DFT results

La2GeI2 (R-3m), As substituting for Ge, 1 in 7 | r2SCAN-L (remark: doubtful) | net magnetic moment of the simulation cell (spin only) 0.353 μ_B | largest atomic spin magnetic moment 0.012 μ_B
Na$_3$NbSe$_4$ (I$\bar{4}$3m, no. 217), neutral missing Se atom, simulation box of 32 atoms | r2SCAN+D3(BJ) (remark: doubtful: the run may have ended in a false, metastable or unconverged electronic or spin state) | net magnetic moment of the simulation cell (spin only) 2 μ_B | largest atomic spin magnetic moment 1.063 μ_B
corundum-type titanium(III) oxide, Ir replacing Ti, site fraction 1/16 | SevenNet-0 (machine-learned potential) | substitution energy 5.5 eV
TiPt7 (C2/m), Mg substituting for Ti, 1 in 4 | GGA-PBEsol | substitution energy 1.2 eV